Computed values

Task: estimate the PBEsol on r2SCAN geometries result for the model's 8 Zr atoms bonded to five O and one N in the monoclinic ZrO2(010) in a stack of TiN(001)/monoclinic ZrO2(010)/TiN(001) capacitor (remark: atoms' shifts narrowly missed their lab check; one small model of the interface; the stack has a lower, rebuilt form; the stack's own moments are left out; the shift's zero is unsure by a few tenths of an eV).
Answer: average initial-state Zr 3d XPS shift from the mean binding energy in the monoclinic ZrO2(010) region 3–5.5 Å away from the metal -0.38 eV, lowest Zr 3d binding-energy shift in the initial-state approximation, with respect to the average for atoms 3–5.5 Å from the metal in monoclinic ZrO2(010) -0.74 eV and highest Zr 3d binding-energy shift in the initial-state approximation, referenced to the average 3–5.5 Å from the metal in monoclinic ZrO2(010) 0.20 eV